First-principles data

Sc2YAlO6 (space group R3) / MACE-MPA-0 (machine-learned potential) / cell volume per atom 11.8 Å³ per atom
V$_3$Zr$_2$Ba$_2$O$_{12}$ (space group R$\bar{3}$) / vdW-DF-cx / calculated band gap E$_g$ 0.00 eV